We ran r2SCAN+rVV10 on AgAuSe (space group P21) and found that its states at the Fermi level per eV per atom of its element (Ag 4d) is 0.004, its states at the Fermi level per eV per atom of its element (Au 5d) is 0.012 and its states at the Fermi level per eV per atom of its element (Se 4p) is 0.019.
We ran r²SCAN on Au4In2Ge (space group P-1) and found that its states at the Fermi level per eV per atom of its element (Au 5d) is 0.092, its states at the Fermi level per eV per atom of its element (In 5s) is 0.13, its states at the Fermi level per eV per atom of its element (In 5p) is 0.37, its states at the Fermi level per eV per atom of its element (Ge 4s) is 0.086 and its states at the Fermi level per eV per atom of its element (Ge 4p) is 0.45.
When VFeCoIr (space group Pmmm) is calculated with r²SCAN, the states at the Fermi level per eV per atom of its element (V 3d) is 0.65, the states at the Fermi level per eV per atom of its element (Fe 3d) is 0.51, the states at the Fermi level per eV per atom of its element (Co 3d) is 1.11 and the states at the Fermi level per eV per atom of its element (Ir 5d) is 0.47.
When rhombohedral Zn16NiSc2 (space group #160) is calculated with r²SCAN, the states at the Fermi level per eV per atom of its element (Sc 3d) is 1.22, the states at the Fermi level per eV per atom of its element (Ni 3d) is 0.67 and the states at the Fermi level per eV per atom of its element (Zn 3d) is 0.008.
When hexagonal Cu2CaSi (space group #194) is calculated with r²SCAN, the states at the Fermi level per eV per atom of its element (Ca 3d) is 0.36, the states at the Fermi level per eV per atom of its element (Cu 3d) is 0.081 and the states at the Fermi level per eV per atom of its element (Si 3p) is 0.32.
When orthorhombic SnPd14Rh (space group #38) is calculated with r²SCAN, the states at the Fermi level per eV per atom of its element (Rh 4d) is 1.47, the states at the Fermi level per eV per atom of its element (Pd 4d) is 1.16, the states at the Fermi level per eV per atom of its element (Sn 5s) is 0.12 and the states at the Fermi level per eV per atom of its element (Sn 5p) is 0.25.
When tetragonal Ru4LaB4 (space group #86) is calculated with r²SCAN, the states at the Fermi level per eV per atom of its element (La 5d) is 0.33, the states at the Fermi level per eV per atom of its element (La 4f) is 0.15, the states at the Fermi level per eV per atom of its element (Ru 4d) is 1.18 and the states at the Fermi level per eV per atom of its element (B 2p) is 0.22.
We ran r²SCAN on tetragonal In5YCa4 (space group #123) and found that its states at the Fermi level per eV per atom of its element (Ca 3d) is 0.29, its states at the Fermi level per eV per atom of its element (Y 4d) is 0.79, its states at the Fermi level per eV per atom of its element (In 5s) is 0.042 and its states at the Fermi level per eV per atom of its element (In 5p) is 0.39.
When orthorhombic Zn5Mo (space group #65) is calculated with r²SCAN, the states at the Fermi level per eV per atom of its element (Mo 4d) is 1.14 and the states at the Fermi level per eV per atom of its element (Zn 3d) is 0.012.
We ran r²SCAN on Ca2Cu3AuAs4 (space group P-4m2) and found that its states at the Fermi level per eV per atom of its element (Ca 3d) is 0.16, its states at the Fermi level per eV per atom of its element (Cu 3d) is 0.18, its states at the Fermi level per eV per atom of its element (Au 5d) is 0.18, its states at the Fermi level per eV per atom of its element (As 4s) is 0.028 and its states at the Fermi level per eV per atom of its element (As 4p) is 0.46.
When trigonal Zn2Au2CaBa (space group #164) is calculated with r²SCAN, the states at the Fermi level per eV per atom of its element (Ba 5d) is 0.90, the states at the Fermi level per eV per atom of its element (Ca 3d) is 0.55, the states at the Fermi level per eV per atom of its element (Au 5d) is 0.042 and the states at the Fermi level per eV per atom of its element (Zn 3d) is 0.004.
We ran r²SCAN on orthorhombic AlSc3O (space group #63) and found that its states at the Fermi level per eV per atom of its element (Sc 3d) is 0.88, its states at the Fermi level per eV per atom of its element (Al 3p) is 0.22 and its states at the Fermi level per eV per atom of its element (O 2p) is 0.022.
We ran r²SCAN on orthorhombic Ag3MgSc4 (space group #47) and found that its states at the Fermi level per eV per atom of its element (Sc 3d) is 1.08 and its states at the Fermi level per eV per atom of its element (Ag 4d) is 0.064.
We ran r²SCAN on Ca3LaIn2 (space group Pmc21) and found that its states at the Fermi level per eV per atom of its element (Ca 3d) is 0.48, its states at the Fermi level per eV per atom of its element (La 5d) is 0.99, its states at the Fermi level per eV per atom of its element (La 4f) is 0.11, its states at the Fermi level per eV per atom of its element (In 5s) is 0.019 and its states at the Fermi level per eV per atom of its element (In 5p) is 1.03.
When triclinic WTa4Ti2 (space group #2) is calculated with r²SCAN, the states at the Fermi level per eV per atom of its element (Ti 3d) is 1.27, the states at the Fermi level per eV per atom of its element (Ta 5d) is 0.85 and the states at the Fermi level per eV per atom of its element (W 5d) is 0.57.
When orthorhombic ZnAu6Cu5 (space group #71) is calculated with r²SCAN, the states at the Fermi level per eV per atom of its element (Cu 3d) is 0.10, the states at the Fermi level per eV per atom of its element (Au 5d) is 0.085 and the states at the Fermi level per eV per atom of its element (Zn 3d) is 0.006.